Calculated properties

3C-carborundum (F-43m, no. 216), Hf_{C} center, charge +2, Hf relaxed off the site, like an interstitial beside a vacancy, no free-carrier scattering, 1e20 defects/cm³ by HSE06 (partly with r²SCAN force constants) + T-matrix and Boltzmann transport (remark: the same calculation in r2SCAN missed its lab check on dopants that give free carriers; may not be converged in the phonon mesh; from a small supercell, whose images affect the defect strongly) → lattice thermal conductivity at 300 K (with only the defect's mass change) 172 W/(m K)